Simulation summary

Crystal & Space group & Case & Method & Volume per atom [Å^3/atom] \\
\hline
ordered HgS₀.₅Se₀.₅ & P3m1 & (0001)-plane biaxial strain: +2.4% & Stillinger-Weber (force field) & 27.3 \\